Computed values

CaGe<sub>4</sub>MgO<sub>10</sub> [P1] by rigid-ion Morse (force field) -> shear modulus (Hill average) 72.95 GPa, Young's modulus (Hill average) 186.5 GPa, highest zone-centre vibration of the computed cell 940.4 cm⁻¹, Poisson's ratio (Hill average) 0.278, longitudinal speed of sound in a polycrystal 7.069 km/s, transverse speed of sound in a polycrystal 3.920 km/s
Cs4AgAu3O4 [Fmm2] by SevenNet-l3i5 (machine-learned potential) -> shear modulus (Hill average) 8.31 GPa, Young's modulus (Hill average) 22.20 GPa, highest zone-centre vibration of the computed cell 506.6 cm⁻¹, energy of mixing from CsAuO and CsAgO in the I4/mmm structure -6.389 meV/atom, Poisson's ratio (Hill average) 0.336, longitudinal speed of sound in a polycrystal 2.317 km/s
ordered InP<sub>0.25</sub>As<sub>0.75</sub> [Pmm2] by GGA-PBE (remark: doubtful) -> shear modulus (Hill average) 22.62 GPa, Young's modulus (Hill average) 59.12 GPa, Poisson's ratio (Hill average) 0.307, Vickers hardness (empirical estimate) 3.416 GPa, longitudinal speed of sound in a polycrystal 3.969 km/s, transverse speed of sound in a polycrystal 2.096 km/s
C<sub>2</sub>N<sub>2</sub>Ti<sub>3</sub>V [R3m] by GFN1-xTB (tight binding) -> shear modulus (Hill average) 121.0 GPa, Young's modulus (Hill average) 311.9 GPa, elastic constant C11 425.7 GPa, elastic constant C12 189.5 GPa, elastic constant C13 151.1 GPa, elastic constant C33 384.9 GPa